Within ωB97X-D3(BJ), the gas-phase abstraction Rh(acac)3 + OH → Rh(CH3C(O)CHC(CH2)O)(acac)2 + H2O (acac: acetylacetonate) is found to have a length of the reacting C–H bond in the first reactant of 1.10 Å, a MBO of the reacting C–H bond in reactant 1 of 0.96, a Rh Hirshfeld charge (first reactant) of 0.56 e and a q_Hirshfeld(C) at the reaction site in the first reactant of -0.11 e. The etch step (*O)2(*SiF)SiF + HF(g) → (*O)2SiF2 + *SiHF (HF breaking the Si-Si dimer bond; O inserted in two of its back bonds) on Si(100)-(2×1), with one F on each dimer atom (1.18 nm² cell) was studied in RPBE//r2SCAN+rVV10 (remark: not checked against measurements), where its reactant adsorption energy (negative if bound) equals 0.06 eV and its reaction energy from separated reactants to product equals -1.43 eV. Within r2SCAN+rVV10//rev-vdW-DF2, AlI3 adsorbed on the Al/Ir termination of IrAl(110) (remark: the same calculation in rev-vdW-DF2 missed its lab check on binding energies) is found to have a free energy of adsorption with harmonic vibrational contributions at 200 °C and 10 Pa of -2.23 eV, a free energy of adsorption with harmonic vibrational contributions at 300 °C and 10 Pa of -1.96 eV and a free energy of adsorption with harmonic vibrational contributions at 400 °C and 10 Pa of -1.69 eV. Within HSE06 on r2SCAN geometries, a metal with a share of the trapped electrons at an O vacancy holding one H (charge -1; with two electrons trapped on metals) in amorphous 2:1:2 indium-gallium-zinc oxide (remark: such values missed their lab check, which had only other elements; a learned potential made the glass; some sites may ionize in a larger cell; some sites aren't minima in HSE06; some sites include a lasting rearrangement of the glass; most sites are probably less stable than at charge +1) is found to have an unsigned ¹¹⁵In QCC (C_Q), avg. of 10 In sites of 267 MHz, a minimum magnitude of the ¹¹⁵In quadrupolar coupling constant C_Q over 10 In sites of 173 MHz, a ¹¹⁵In nuclear quadrupole coupling constant C_Q (absolute value, maximum over 10 indium sites) of 416 MHz and a SD (1σ) of abs(C_Q) for ¹¹⁵In over 10 In sites of 79 MHz. The reaction OH* + Si(nBu)(OH)3 → C4H11O3Si* + H2O (Si(nBu)(OH)3 = butyltrihydroxysilane) on amorphous SiO2 with a methylated surface, used as a model of SiOCH, having 2.8 Si-CH3 and 1.4 OH per square nanometer (in-plane cell area 1.45 nm², pressure of the gas 10 Pa) was studied in transition-state theory on optB88-vdW//r2SCAN+rVV10 (remark: r2SCAN+rVV10 missed its lab check on sticking probabilities; one patch of a glass that a learned potential made; the slab may have a lower form; with estimated vibrations), where its log10 of the rate constant from the adsorbed state in s⁻¹ at 250 °C equals -1.7. Within r2SCAN, (111) cleavage through a layer of substitutional Ru on Pt sites in Pt (space group Fm-3m, No. 225) (ruthenium sheet concentration 3.72/nm², equivalent to 1 in every 4 primitive planar cells, neutral supercell, split at an interlayer distance of 2.27 Å and then relaxed, Ru on the exposed face) (remark: a lower, probably false magnetic state was set aside) is found to have a net Bader charge of ruthenium of 0.44 e, a shortest Ru-Pt interatomic distance of 2.65 Å and a Ru height above the topmost host atom of -0.17 Å. zinc blende AlN doped with 25% Y on the cation sites (stress-free, Al36Y12N48 SQS supercell, one configuration) was studied in PBEsol (remark: not checked against measurements), where its relative energy (wurtzite phase = 0) equals 140.1 meV per formula unit. Within r2SCAN+rVV10, a free-standing (001) film of 6 cation layers cut from monoclinic (P21/c) HfO2 (with 2 × (O added as a peroxide) on each face per 26 Å² cell) (remark: the same calculation in HSE06 missed its lab check; the k-mesh can miss a band edge) is found to have a bulk-referenced ionization potential (average of the two surfaces) of 8.90 eV. Within RPBE//rev-vdW-DF2, an adlayer of AlCl on Al-terminated Al3Ta(110) (1.4 nm² cell) (remark: not checked against measurements) is found to have an E_ads per adsorbate at 4.3 nm⁻² (average, negative = bound) of -1.57 eV, an E_ads per adsorbate at 5.7 nm⁻² (average, negative = bound) of -1.55 eV, an E_ads per adsorbate at 8.6 nm⁻² (average, negative = bound) of -1.44 eV, an E_ads per adsorbate at 10.0 nm⁻² (average, negative = bound) of -1.28 eV and an E_ads per adsorbate at 12.9 nm⁻² (average, negative = bound) of -0.80 eV. Within HSE06, an O vacancy near the interface of HfO2 on Si(001) (0.3 Å into the amorphous HfO2 from interface 1, the upper (001) face of Si against HfO2, at a site bonded to 1 Hf + 2 Si) (remark: one site in one model; one charge is only metastable; the defect moves or rebonds away from this site; a nearby site is lower; this method missed its lab check; includes rebonding) is found to have a vertical transition level relative to the Si valence band maximum, q = +1 → 0 of 1.04 eV and a configuration coordinate displacement ΔQ for the +1/0 transition of 19.5 amu^½ Å. Within RPA@PBEsol//r2SCAN+rVV10, HBr on clean Cu(111) (molecular adsorption, coverage 1.14 nm⁻²) (remark: not checked against measurements; at best metastable, as a reacted form is lower in r2SCAN+rVV10) is found to have a ΔE_ads (negative means binding) of -0.10 eV. Within unimolecular rate theory on PBE0-D3(BJ), gaseous NiCp(NO) (10 Pa in N2 diluent (100 Pa)) (remark: the same calculation in ωB97M-V missed its lab check on main-group rates) is found to have an upper bound on the total one-step unimolecular decomposition rate constant, as log10(k/s⁻¹), at 100 °C of -18.3, an upper bound on the total one-step unimolecular decomposition rate constant, as log10(k/s⁻¹), at 200 °C of -10.2, an upper bound on the total one-step unimolecular decomposition rate constant, as log10(k/s⁻¹), at 300 °C of -5.0, an upper bound on the total one-step unimolecular decomposition rate constant, as log10(k/s⁻¹), at 400 °C of -1.4 and a lower bound on the temperature at which the total one-step unimolecular decomposition rate reaches 0.01 s⁻¹ of 380 °C. the reaction AlCl3* → AlCl2* + Cl* on Al/Ni-terminated NiAl(110) precovered with 7.5 Cl per nm² (slab cell with a surface area of 0.94 nm²) was studied in harmonic transition-state theory on optB88-vdW//rev-vdW-DF2 (remark: the same calculation in rev-vdW-DF2 missed its lab check on clean surfaces' barriers; the barrier may be too high, as the path starts above the reactants' lowest state; the saddle has no imaginary mode on a rigid slab; any barrier to entering the layer is left out; may be too fast, as any rise to the separated fragments isn't counted), where its log10(sr) at 300 °C, with sr the reactive sticking coefficient without blocking by the layer equals -8.4. the reaction Sc(Me-amd)(Cp)* → Sc(Me-amd)* + (Cp)* on Al/Sc-terminated Al3Sc(111) (Me-amd: N,N'-dimethylacetamidinate) was studied in harmonic transition-state theory on optB88-vdW//rev-vdW-DF2 (remark: the same calculation in rev-vdW-DF2 missed its lab check on barriers; DFT didn't follow the whole path), where its log₁₀ of the forward rate constant kf (s⁻¹) at 200 °C equals -2.6, its log₁₀ of the forward rate constant kf (s⁻¹) at 300 °C equals 0.2, its log₁₀ of the forward rate constant kf (s⁻¹) at 400 °C equals 2.1 and its log10 of the reverse rate constant in s⁻¹ at 300 °C, per site at unit coverages equals 6.9. Within ωB97M-V//PBE0-D3(BJ), the gas-phase reaction BH2Me → BH + CH4 (remark: not checked against measurements) is found to have an enthalpy of activation, ΔH‡, at T = 298 K for one step of 395.6 kJ/mol, a GTS − G_reactants at 298 K and 1 bar, single step of 396 kJ/mol, a GTS − G_reactants at 500 K and 1 bar, single step of 396 kJ/mol and a GTS − G_reactants at 700 K and 1 bar, single step of 395 kJ/mol. an isolated neutral Li–Kr atom pair (lowest-lying state found, measured from the free-atom dissociation limit) was studied in scalar-relativistic PBE0 (remark: not checked against measurements), where its interatomic potential energy U(r) at r = 2.4 Å equals 0.259 eV, its interatomic potential energy U(r) at r = 2.6 Å equals 0.168 eV, its interatomic potential energy U(r) at r = 2.8 Å equals 0.117 eV, its interatomic potential energy U(r) at r = 3 Å equals 0.083 eV and its interatomic potential energy U(r) at r = 3.25 Å equals 0.053 eV. An O atom (bonded to 2 Ga and 1 Zn; 2.83 Å from the defect) at an O vacancy holding one H (charge -1; as H on metal; the missing O was bonded to 1 In and 3 Ga; nearest metals Ga at 2.0 Å, Ga at 2.2 Å, Ga at 2.5 Å, In at 2.5 Å and In at 2.9 Å) in amorphous InGaZnO4 was studied in LAK on r2SCAN geometries (remark: such values missed their lab check; a learned potential made the glass; metals trap two of the electrons, and in HSE06 such forms are almost never as stable as charge +1), where its ¹⁷O quadrupole coupling constant (C_Q) equals 4.76 MHz. 2L WSe2 (parallel, AbA/AbA) (vertical pressure Pz = 2 GPa, site labels in bottom-up order, uppercase anions) was studied in HSE06-D3(BJ) on r2SCAN+rVV10 geometries (remark: not checked against measurements; sensitive to the layer spacing, which this method didn't relax), where its total energy (enthalpy under pressure) referenced to AbA BcB stacking equals 210.91 meV per unit cell. a free-standing (111) film of 5 cation layers cut from polar orthorhombic (Pca21) ZrO2 (polar axis c, with 2 H2O taken up on each face per 46 Å² cell) was studied in r2SCAN on r2SCAN+rVV10 geometries (remark: not checked against measurements), where its energy of the parent bulk crystal relative to the bulk monoclinic (P21/c) phase equals 50.0 meV per cation. An In atom (bonded to 5 O at 2.03 to 2.38 Å) in amorphous 3:1:1 indium-gallium-zinc oxide (quenched, defect-free, sample ID 1) was studied in r2SCAN with semicore states (remark: such values missed their lab check, which had only other elements; a learned potential made the glass; the sign means little, as η is near 1), where its ¹¹⁵In C_Q equals 118 MHz. Within B2GP-PLYP-D3(BJ)//ωB97X-D3(BJ), gaseous CF3SF5 (name: trifluoromethylsulfur pentafluoride) is found to have a vertical ionization energy of 13.85 eV and an electron affinity (adiabatic) of 1.41 eV. Within RPBE on rescaled PBEsol geometries, the solute Al on the (0001) surface of Ru (space group P63/mmc) (unreconstructed, with the B step (close-packed, with a triangular microfacet), on the vicinal (01-19) surface with terraces 10.5 Å wide on average, between A and B steps in turn, one Al per 8.1 Å of step) (remark: not checked against measurements; the binding is too near zero to tell its sign) is found to have a step binding energy (most stable step site vs. most stable terrace site, positive if the step is favored) of 0.03 eV, a change in step formation energy per unit length when Al moves from a terrace site to a step site of -4 meV/Å, a dilute-limit Boltzmann estimate of log10(best step site occupancy/best terrace site occupancy) at 25 °C of 0.5, a dilute-limit Boltzmann estimate of log10(best step site occupancy/best terrace site occupancy) at 200 °C of 0.3 and a dilute-limit Boltzmann estimate of log10(best step site occupancy/best terrace site occupancy) at 400 °C of 0.2. free-standing ML h-BN containing the C_B–H adatom complex was studied in HSE06 (remark: the carrier is lower when delocalised; such values missed their lab check), where its acceptor level (0/−1) above Ev equals 6.44 eV and its vacuum-referenced (0/-1) charge transition level equals -0.12 eV. polar orthorhombic Hf0.5Zr0.5O2 (space group 29) with a cation-site Ti fraction of 6.25% ((001) film, +3% biaxial strain, Hf15Zr15Ti2O64 SQS cell, single domain, axis 1 = long axis, axis 3 ∥ P (fluorite reference)) was studied in LDA (remark: not checked against measurements), where its second-order elastic constant C44 equals 80 GPa, its second-order elastic constant C55 equals 55 GPa and its second-order elastic constant C66 equals 94 GPa.